CuMgF₄ (space group P2₁/c), at the lattice parameters of MgAgF₄ by LDA => largest local magnetic moment (spin contribution) 0.706 μB
TiNBr (space group R3̄m) by HSE06+D3(BJ) => lowest zone-centre optic mode frequency (negative when imaginary) 89.42 cm-1